Calculated properties

r2SCAN+rVV10//rev-vdW-DF2 gives Mo(CO)2* on Mo(111) (remark: the same calculation in rev-vdW-DF2 missed its lab check) a formation energy relative to Mo(s), CH$_4$(g), H$_2$O(g) and H$_2$(g) of 2.09 eV.

r2SCAN+rVV10//rev-vdW-DF2 predicts that SiCl$_2$N(CH$_3$)$_2$ adsorbate on Si-terminated RhSi(011) with the MnP structure (lattice axes b < a < c) (remark: the same calculation in rev-vdW-DF2 missed its lab check) has a formation energy with respect to gaseous CH$_4$, NH$_3$, SiH$_4$, HCl and H$_2$ of -2.43 eV.